Q: What does DFT-PBEsol give for PdCuSi2 (P4/mmm)?
A: The frequency of the lowest Γ-point optical mode (negative values denote imaginary frequencies) is -38.96 cm-1.

Task: estimate the SOGGA result for V5Pb (Cmmm).
Answer: formation enthalpy 0.1 eV atom⁻¹

Task: estimate the r2SCAN-L result for HfScRh2Cu2Si4 (C222) (remark: doubtful: it includes the strain energy of another functional's geometry).
Answer: formation enthalpy -0.6 eV atom⁻¹

Task: estimate the PBEsol+D3(BJ) result for Ga2AlP2As (P3m1).
Answer: polycrystalline transverse sound velocity 3.392 km/s and Debye temperature ΘD from the average sound velocity 408.4 K

Task: estimate the MACE-MPA-0 (machine-learned potential) result for CsMgZn3Sb3 (Pmm2) (on the lattice of CsMgZn3As3) (remark: without LO-TO splitting).
Answer: highest-frequency Γ mode without LO–TO splitting 286 cm-1

Q: What does SOGGA give for SrCd2F6 (P-31m)?
A: The orientationally averaged electronic relative permittivity εr,∞ is 2.351, the long-wavelength index of refraction (isotropic average) is 1.533 and the refractive index difference ne − no is -0.055.

Task: estimate the DFT (r2SCAN) result for Zr4Mo4Al3Ga (Amm2).
Answer: B0 152 GPa

Task: estimate the rev-vdW-DF2 result for HfZrPt2Ga4 (Amm2).
Answer: theoretical bandgap 0.0 eV

Task: estimate the DFT-PBEsol result for ScCuAg (I4mm).
Answer: directionally averaged resistivity–mean free path product 14.75 10⁻¹⁶ Ω m², (ρλ)_ab 14.31 10⁻¹⁶ Ω m², ρ0λ along c 15.72 10⁻¹⁶ Ω m² and Poisson's ratio (Hill) 0.321

Q: What does SevenNet-l3i5 (machine-learned potential) give for LiZn2GaS4 (I-42m)?
A: The stiffness matrix element C44 is 35.50 GPa, the Poisson's ratio (Hill) is 0.307, the longitudinal sound velocity vl (polycrystalline) is 5.093 km/s, the polycrystalline transverse sound velocity is 2.688 km/s and the Debye temperature ΘD from the average sound velocity is 328.4 K.

Task: estimate the DFT (r2SCAN) result for GaAlP2 (R-3m) (+2% biaxial strain parallel to (0001)).
Answer: atomic volume 21 Å^3/atom

Q: What does DFT (r2SCAN) give for In2AlNAs2 (P3m1) (remark: without LO-TO splitting)?
A: The highest-frequency Γ mode without LO–TO splitting is 688 cm-1.